DFT results

We ran r2SCAN+rVV10 with independent particles and HSE06's gap, where absorption reaches 1 per μm on BaSeO4 in Pnma (gap: HSE06, wavelength: 589, thickness: 500) (remark: 0.56 eV above the gap) and found that its photon energy at α = 1 × 10⁴ cm⁻¹ is 6.76 eV.
We ran r2SCAN with independent particles and HSE06's gap, where absorption reaches 1 per μm on Cd4ZnS5 in R3m (gap: HSE06, wavelength: 589, thickness: 500) and found that its photon energy at α = 1 × 10⁴ cm⁻¹ is 2.24 eV.
When orthorhombic SrZnO$_2$ in No. 62 (gap: HSE06, wavelength: 589, thickness: 500) is calculated with r2SCAN with independent particles and HSE06's gap, where absorption reaches 1 per μm, the photon energy at α = 1 × 10⁴ cm⁻¹ is 3.90 eV.
We ran r2SCAN+U with independent particles and HSE06's gap, where absorption reaches 1 per μm on double perovskite Ba2MnWO6 (gap: HSE06, wavelength: 589, thickness: 500) and found that its photon energy at α = 1 × 10⁴ cm⁻¹ is 3.46 eV.
We ran r2SCAN with independent particles and HSE06's gap, where absorption reaches 1 per μm on trigonal SrCu$_2$GeS$_4$ in No. 154 (gap: HSE06, wavelength: 589, thickness: 500) (remark: by direct transitions alone, 0.07 eV above the indirect gap) and found that its photon energy at α = 1 × 10⁴ cm⁻¹ is 2.56 eV.
When β-K2SO4-type Tl$_2$SeO$_4$ (gap: G0W0, wavelength: 589, thickness: 500) is calculated with r2SCAN+rVV10 with independent particles and G0W0's gap, where absorption reaches 1 per μm, the photon energy at α = 1 × 10⁴ cm⁻¹ is 5.50 eV.
When monoclinic Sc$_2$Ti$_3$O$_9$ in No. 12 (gap: HSE06, wavelength: 589, thickness: 500) is calculated with r2SCAN+rVV10 with independent particles and HSE06's gap, where absorption reaches 1 per μm (remark: by direct transitions alone, 0.70 eV above the indirect gap), the photon energy at α = 1 × 10⁴ cm⁻¹ is 3.70 eV.
We ran r2SCAN with independent particles and HSE06's gap, where absorption reaches 1 per μm on rhombohedral LiTlTi$_4$(PO$_4$)$_6$ in No. 148 (gap: HSE06, wavelength: 589, thickness: 500) (remark: by direct transitions alone, 0.05 eV above the indirect gap) and found that its photon energy at α = 1 × 10⁴ cm⁻¹ is 3.88 eV.
We ran r2SCAN with independent particles and HSE06's gap, where absorption reaches 1 per μm on 3R-CuInO$_2$ (gap: HSE06, wavelength: 589, thickness: 500) (remark: by direct transitions alone, 1.40 eV above the indirect gap) and found that its photon energy at α = 1 × 10⁴ cm⁻¹ is 3.08 eV.